Calculated properties

We ran Boltzmann equation in PET-OMat, on a structure that the potential relaxed and DFT didn't on EuGd2Te4 in P2/m (temperature: 300) and found that its mean width of the phonons, as a share of their frequency, at 300 K by the Boltzmann equation in a learned potential is 1.42 %, its share of the lattice thermal conductivity that is tunnelling between modes at 300 K by the Boltzmann equation in a learned potential is 4.08 %, its share of the heat-carrying phonons' scattering that is by four-phonon collisions at 300 K by the Boltzmann equation in a learned potential is 10.8 % and its free path beyond which half of the heat is carried at 300 K by the Boltzmann equation in a learned potential is 16.1 nm.
We ran Boltzmann equation in PET-OMat, on a structure that the potential relaxed and DFT didn't on RbGd2CuS4 in Cmcm (temperature: 300) and found that its mean width of the phonons, as a share of their frequency, at 300 K by the Boltzmann equation in a learned potential is 2.28 %, its share of the lattice thermal conductivity that is tunnelling between modes at 300 K by the Boltzmann equation in a learned potential is 6.41 %, its share of the heat-carrying phonons' scattering that is by four-phonon collisions at 300 K by the Boltzmann equation in a learned potential is 13.9 % and its free path beyond which half of the heat is carried at 300 K by the Boltzmann equation in a learned potential is 31.8 nm.
We ran Boltzmann equation in PET-MAD, on a structure that the potential relaxed and DFT didn't on Ba2GeSe in Cmcm, orthorhombic (temperature: 300) and found that its mean width of the phonons, as a share of their frequency, at 300 K by the Boltzmann equation in a learned potential is 1.59 %, its share of the lattice thermal conductivity that is tunnelling between modes at 300 K by the Boltzmann equation in a learned potential is 3.04 %, its share of the heat-carrying phonons' scattering that is by four-phonon collisions at 300 K by the Boltzmann equation in a learned potential is 9.6 % and its free path beyond which half of the heat is carried at 300 K by the Boltzmann equation in a learned potential is 24.0 nm.
We ran Boltzmann equation in PET-OMat, on a structure that the potential relaxed and DFT didn't on HgFe2O4 in Fd-3m (temperature: 300) and found that its mean width of the phonons, as a share of their frequency, at 300 K by the Boltzmann equation in a learned potential is 3.38 %, its share of the lattice thermal conductivity that is tunnelling between modes at 300 K by the Boltzmann equation in a learned potential is 12.92 %, its share of the heat-carrying phonons' scattering that is by four-phonon collisions at 300 K by the Boltzmann equation in a learned potential is 8.5 % and its free path beyond which half of the heat is carried at 300 K by the Boltzmann equation in a learned potential is 6.2 nm.
When GaCu2S3 in Cc, monoclinic (temperature: 300) is calculated with Boltzmann equation in PET-MAD, on a structure that the potential relaxed and DFT didn't, the mean width of the phonons, as a share of their frequency, at 300 K by the Boltzmann equation in a learned potential is 2.29 %, the share of the heat-carrying phonons' scattering that is by four-phonon collisions at 300 K by the Boltzmann equation in a learned potential is 17.3 % and the free path beyond which half of the heat is carried at 300 K by the Boltzmann equation in a learned potential is 186.2 nm.
When alpha-manganese(II) molybdate (temperature: 300) is calculated with Boltzmann equation in PET-OMat, on a structure that the potential relaxed and DFT didn't, the mean width of the phonons, as a share of their frequency, at 300 K by the Boltzmann equation in a learned potential is 7.95 %, the share of the lattice thermal conductivity that is tunnelling between modes at 300 K by the Boltzmann equation in a learned potential is 32.78 %, the share of the heat-carrying phonons' scattering that is by four-phonon collisions at 300 K by the Boltzmann equation in a learned potential is 21.5 % and the free path beyond which half of the heat is carried at 300 K by the Boltzmann equation in a learned potential is 12.4 nm.
When Mn3Nb6O11 in P-3m1 (temperature: 300, grain: 50) is calculated with Boltzmann equation in PET-OMat, on a structure that the potential relaxed and DFT didn't, the mean width of the phonons, as a share of their frequency, at 300 K by the Boltzmann equation in a learned potential is 1.17 %, the share of the lattice thermal conductivity that is tunnelling between modes at 300 K by the Boltzmann equation in a learned potential is 2.61 %, the share of the heat-carrying phonons' scattering that is by four-phonon collisions at 300 K by the Boltzmann equation in a learned potential is 3.2 % and the free path beyond which half of the heat is carried at 300 K by the Boltzmann equation in a learned potential is 87.1 nm.
When CuMnVO4 in Cmcm (temperature: 300, grain: 50) is calculated with Boltzmann equation in PET-OMat, on a structure that the potential relaxed and DFT didn't, the mean width of the phonons, as a share of their frequency, at 300 K by the Boltzmann equation in a learned potential is 25.16 %.
We ran Boltzmann equation in PET-OMat, on a structure that the potential relaxed and DFT didn't on MnBaTeO6 in P312, trigonal (temperature: 300) and found that its mean width of the phonons, as a share of their frequency, at 300 K by the Boltzmann equation in a learned potential is 1.10 %, its share of the lattice thermal conductivity that is tunnelling between modes at 300 K by the Boltzmann equation in a learned potential is 3.00 %, its share of the heat-carrying phonons' scattering that is by four-phonon collisions at 300 K by the Boltzmann equation in a learned potential is 8.0 % and its free path beyond which half of the heat is carried at 300 K by the Boltzmann equation in a learned potential is 17.0 nm.
We ran Boltzmann equation in PET-OMat, on a structure that the potential relaxed and DFT didn't on triclinic copper(II) metavanadate (temperature: 300) and found that its mean width of the phonons, as a share of their frequency, at 300 K by the Boltzmann equation in a learned potential is 3.19 %, its share of the lattice thermal conductivity that is tunnelling between modes at 300 K by the Boltzmann equation in a learned potential is 9.28 %, its share of the heat-carrying phonons' scattering that is by four-phonon collisions at 300 K by the Boltzmann equation in a learned potential is 15.4 % and its free path beyond which half of the heat is carried at 300 K by the Boltzmann equation in a learned potential is 5.6 nm.
When GdBiTe3 in R3m (temperature: 300) is calculated with Boltzmann equation in PET-OMat, on a structure that the potential relaxed and DFT didn't, the mean width of the phonons, as a share of their frequency, at 300 K by the Boltzmann equation in a learned potential is 1.97 %, the share of the lattice thermal conductivity that is tunnelling between modes at 300 K by the Boltzmann equation in a learned potential is 2.89 %, the share of the heat-carrying phonons' scattering that is by four-phonon collisions at 300 K by the Boltzmann equation in a learned potential is 9.7 % and the free path beyond which half of the heat is carried at 300 K by the Boltzmann equation in a learned potential is 32.5 nm.
When Nb4Ba3O12 in Im-3m, cubic (temperature: 300) is calculated with Boltzmann equation in PET-OMat, on a structure that the potential relaxed and DFT didn't, the mean width of the phonons, as a share of their frequency, at 300 K by the Boltzmann equation in a learned potential is 1.95 %, the share of the lattice thermal conductivity that is tunnelling between modes at 300 K by the Boltzmann equation in a learned potential is 9.19 %, the share of the heat-carrying phonons' scattering that is by four-phonon collisions at 300 K by the Boltzmann equation in a learned potential is 6.2 % and the free path beyond which half of the heat is carried at 300 K by the Boltzmann equation in a learned potential is 29.1 nm.
When CrMgSrF7 in P21/c, monoclinic (temperature: 300) is calculated with Boltzmann equation in PET-OMat, on a structure that the potential relaxed and DFT didn't, the mean width of the phonons, as a share of their frequency, at 300 K by the Boltzmann equation in a learned potential is 6.00 %, the share of the lattice thermal conductivity that is tunnelling between modes at 300 K by the Boltzmann equation in a learned potential is 58.00 %, the share of the heat-carrying phonons' scattering that is by four-phonon collisions at 300 K by the Boltzmann equation in a learned potential is 11.0 % and the free path beyond which half of the heat is carried at 300 K by the Boltzmann equation in a learned potential is 1.0 nm.
When CdI2-type germanium(II) iodide in P-3m1, trigonal (temperature: 300) is calculated with Boltzmann equation in PET-MAD, on a structure that the potential relaxed and DFT didn't, the mean width of the phonons, as a share of their frequency, at 300 K by the Boltzmann equation in a learned potential is 21.30 %.
We ran Boltzmann equation in PET-OMat, on a structure that the potential relaxed and DFT didn't on GeMoO4 in I41md, tetragonal (temperature: 300) and found that its mean width of the phonons, as a share of their frequency, at 300 K by the Boltzmann equation in a learned potential is 1.31 %, its share of the lattice thermal conductivity that is tunnelling between modes at 300 K by the Boltzmann equation in a learned potential is 3.49 %, its share of the heat-carrying phonons' scattering that is by four-phonon collisions at 300 K by the Boltzmann equation in a learned potential is 3.6 % and its free path beyond which half of the heat is carried at 300 K by the Boltzmann equation in a learned potential is 41.7 nm.